According to ωB97M-V//r2SCAN+rVV10, NbCl5 on fluorinated monoclinic HfO2(-111) with 18.3 F/nm² (coverage 0.76 per nm², intact) (remark: not checked against measurements; partly dissociated, with a bond stretched by over 18%; the surface is metastable, as it has a lower form; a bond of the surface opens) has an adsorption energy (negative if bound) of -1.33 eV. According to rev-vdW-DF2, IrF6 adsorbed on Ir(111) with a precoverage of 5.8 NH nm⁻² (1.03 nm² cell) (remark: this method missed its lab check on clean surfaces; the layer rearranges into a higher form than its reference, and a lower one may exist) has an adsorption energy (negative if bound) of -3.28 eV and a change in adsorption energy from the clean surface (positive if weaker) of -0.94 eV. At the r2SCAN+rVV10//rev-vdW-DF2 level, SiCl2(CH3)2 adsorbed on the Ru (0001) facet (remark: the same calculation in rev-vdW-DF2 missed its lab check) shows an adsorption energy (negative if bound) of -0.93 eV and a formation energy (against CH4(g), SiH4(g), HCl(g) and H2(g)) of -2.42 eV. According to optB88-vdW//rev-vdW-DF2, NH3 adsorbed on the Mo(110) surface precovered with 3.6 × 10^14 Br atoms/cm² (1.12 nm² cell) (remark: the same calculation in rev-vdW-DF2 missed its lab check on clean surfaces) has an adsorption energy (negative if bound) of -1.11 eV and a change in adsorption energy from the clean surface (positive if weaker) of 0.01 eV. According to r2SCAN+rVV10, MeNH2 adsorbed on Si(100)-(2×1), with one OH and one H on each dimer, and every OH on the same side of the row (coverage 0.85 per nm², intact) (remark: not checked against measurements) has an adsorption energy (negative if bound) of -0.81 eV. According to rev-vdW-DF2//r2SCAN+rVV10, H2O adsorbed on bare α-quartz SiO2(0001), closed by siloxane bridges (coverage 0.70 per nm², intact) (remark: not checked against measurements) has an adsorption energy (negative if bound) of -0.17 eV. According to RPBE//rev-vdW-DF2, HiPr-amd adsorbed on Co/Si-terminated CoSi(100) (HiPr-amd: N,N'-diisopropylacetamidine) (remark: the same calculation in rev-vdW-DF2 missed its lab check) has an adsorption energy (negative if bound) of 0.15 eV and a formation energy (against CH4(g), NH3(g) and H2(g)) of 8.40 eV. According to rev-vdW-DF2, CH3CCH adsorbed on Si-terminated Mo5Si3(110) (remark: this method missed its lab check) has an adsorption energy (negative if bound) of -2.66 eV and a formation energy (against CH4(g) and H2(g)) of 2.18 eV.